* Si(111) with a monolayer of hydrogen (one H bound to each top Si), reaction Si-H* + Si2Cl6 → Si-Si(SiCl3)Cl2* + HCl (ligand exchange on a hydrogen-ended surface; SiCl3 = trichlorosilyl), 1.15 nm² cell: HSE06-D3(BJ)//r2SCAN+rVV10 with a ωB97M-V cluster correction (remark: not checked against measurements) binding energy of the reactant to the surface (negative if bound) -0.46 eV, final-state energy with the by-product desorbed, referenced to the isolated reactants 0.38 eV, pre-desorption reaction energy E_rxn (vs. separated reactants) 0.16 eV, ΔE for desorption of the volatile product 0.22 eV
* hydroxylated α-cristobalite SiO2(101) with 4.9 single silanols per nm², reaction O-H* + SiH(NMe2)3 → O-SiH(NMe2)2* + HNMe2 (first ligand exchange), 1.63 nm² cell: r2SCAN+rVV10 (remark: not checked against measurements) E_ads of the unreacted molecule (negative = bound) -0.97 eV, energy change on going from the separated reactants to the separated products -1.17 eV, best-site reaction energy including product desorption, from separated reactants to separated products (best of the sites found) -1.23 eV, pre-desorption reaction energy, from separated reactants to adsorbed products -1.52 eV, energy cost of desorbing the gaseous product from the surface 0.35 eV